Calculated properties

At the r2SCAN meta-GGA level, Ag2 Ca1 Ga1 (space group Pnma, orthorhombic) shows a density of 6.52 g/cm³, an energy above competing phases of 20 meV/atom, a cohesive energy of 2.99 eV/atom and a states at Fermi level of 0.31 per eV per atom.